1. P42/nmc tetragonal Hf₀.₅Zr₀.₅O₂, Gd on 6.25% of cation sites, compensating O vacancies on 1.56% of O sites, -1% biaxial strain relative to the polar phase's (111) plane, lowest-energy orientation for this phase, one Hf₁₅Zr₁₅Gd₂O₆₃ SQS cell: PBEsol (remark: not checked against measurements) short lattice constant of the pseudocubic cell 5.085 Å, pseudocubic lattice parameter b_pc, with a_pc ≤ b_pc ≤ c_pc 5.106 Å, max(a_pc, b_pc, c_pc) 5.148 Å
2. AlN(0001) with a 3:4 ratio of adsorbed F to top-layer Al, surface F atom (bonded to Al; 0.2 Å below the adsorbate-free surface's top heavy atom) beside reacted HCl (split into Cl (on Al) and H (on F)), areal coverage of 1.00 per square nanometer: HSE06 ΔSCF on r2SCAN+rVV10 geometries (remark: its lab check passed, but had no case like this; the slab has an unscreened polarization field; the slab's own field lowers the top's lines by roughly 0.55 eV against the substrate's; other products may be lower) F 1s XPS binding energy referred to the vacuum level of the surface before adsorption and calibrated to a single measured peak 690.78 eV
3. non-crystalline In-Ga oxide of metal composition In:Ga = 1:2, O atom (bonded to 1 In and 2 Ga; 2.74 Å from the defect) at interstitial H (charge -1; as H on metal; nearest metals Ga at 1.5 Å, Ga at 2.1 Å, In at 2.8 Å, Ga at 2.8 Å and In at 2.9 Å): r2SCAN (remark: not checked against measurements; a learned potential made the glass; usually not the lowest form at this charge; without the cell's charged background, about 0.2 eV higher per unit of positive charge; with the core hole its sign may differ) initial-state contribution to the O 1s binding energy shift from the average over O atoms in the defect-free film -0.28 eV, initial-state O 1s core-level binding energy shift relative to the same atom in the defect-free structure -0.11 eV
4. germanium in Fd3̄m, hafnium replacing germanium at the Shockley partial of 30° character, Burgers vector 1/6⟨112⟩, line along ⟨110⟩, glide plane (111), core structure: glide set, with its core atoms paired along the line, one defect per 16.1 Å of line: HSE06 on r2SCAN geometries (remark: the same calculation in r2SCAN missed its lab check in Si; an electronic state is unsure) binding energy to the dislocation (positive = attractive) at a Fermi level 0.11 eV above the VBM 1.11 eV, binding energy to the dislocation (positive = attractive) at a Fermi level 0.61 eV above the VBM 1.11 eV
5. organosilicate glass (SiCOH) with two methyl groups to three Si (modelled as Si27C18O45H54), one triplet O2 molecule, at one cell's lowest site, centred 2.62 Å from the nearest atom of the undisturbed glass, closest contact O to H 2.61 Å: PBE0-D3(BJ) on r2SCAN+rVV10 geometries (remark: not checked against measurements; the glass is a bond-switching model; the search can miss sites where the gas takes an electron or reacts) E(host + dissolved gas) − E(host) − E(free gas) -0.14 eV
6. the gas-phase dissociation Ga(OMe)⁺ → Ga + OCH3⁺ (rearranged): ωB97M-V//ωB97X-D3(BJ) (remark: not checked against measurements) dissociation energy at 0 K 2.28 eV
7. clean Mo(110) surface, surface Mo atom (bonded to H and 10 Mo, and to Si of the adsorbate; 0.1 Å above the adsorbate-free surface's top heavy atom; one of 3 alike) beside reacted SiH3(NiPr2) (split into C6H16NSi (on Mo) and H (on Mo)), areal coverage of 0.89 per square nanometer: PBEsol ΔSCF on r2SCAN+rVV10 geometries (remark: its lab check passed, but had no case like this; other products may be lower) Mo 3d5/2 core-electron binding energy (CEBE) from E_F on a scale anchored to one measured line 227.64 eV, E_B(Mo 3d5/2) − E_B(substrate Mo 3d5/2) -0.25 eV
8. CH₄* → CH₃* + H* on Al/Ni-terminated NiAl(110): harmonic transition-state theory on RPBE//rev-vdW-DF2 200 °C forward rate constant, log10(k/s⁻¹) -5.6, 300 °C forward rate constant, log10(k/s⁻¹) -2.7, 400 °C forward rate constant, log10(k/s⁻¹) -0.7, log10 of the reverse rate constant in s⁻¹ at 300 °C, per site at unit coverages 8.1, log10 of the probability of reaction per surface impingement from the gas at 300 °C -15.9
9. α-Al2O3 in R-3c, P on Al's site, charge +2, atom: Al with 6 O at 1.81 to 2.03 Å, 2.7 Å from the defect: HSE06 ΔSCF on r2SCAN geometries (remark: such values missed their lab check, which had only other elements) ΔE_B(Al 2p) relative to the perfect crystal 1.00 eV
10. amorphous In2O3, In atom (bonded to 6 O; 3.64 Å from the defect) at interstitial H (charge -1; as H on metal; nearest metals In at 1.9 Å, In at 2.0 Å, In at 2.9 Å, In at 3.0 Å and In at 3.2 Å): r2SCAN (remark: such values missed their lab check, which had only other elements; a learned potential made the glass; usually not the lowest form at this charge; the sign means little, as η is near 1) ¹¹⁵In NMR quadrupolar coupling parameter C_Q 196 MHz, asymmetry parameter of the nuclear quadrupole interaction 0.92
11. Si(111), with one H on each top Si atom, etch step (*Si)GeHF2 → *SiH + GeF2(g) (GeF2 leaving), 1.15 nm² cell: r2SCAN+rVV10 change in zero-point energy from initial state to transition state -0.06 eV, ZPE correction to ΔE_r to the separated products -0.05 eV
12. an isolated pair of neutral Ti and Te atoms, lowest electronic state found, head-on collision, by centre-of-mass energy: scalar-relativistic PBE0 (remark: not checked against measurements) minimum internuclear distance at a collision energy of 1 eV 1.896 Å, minimum internuclear distance at a collision energy of 3 eV 1.824 Å, minimum internuclear distance at a collision energy of 10 eV 1.661 Å, minimum internuclear distance at a collision energy of 30 eV 1.431 Å, minimum internuclear distance at a collision energy of 100 eV 1.137 Å, minimum internuclear distance at a collision energy of 300 eV 0.862 Å